First-principles data

## ordered Al0.5Ga0.5Se2 (P1, No. 1)
GAM results
remark: doubtful: it includes the strain energy of another functional's geometry
mixing energy relative to GaSe2 and AlSe2 in the P-1 structure: 1.594 meV atom⁻¹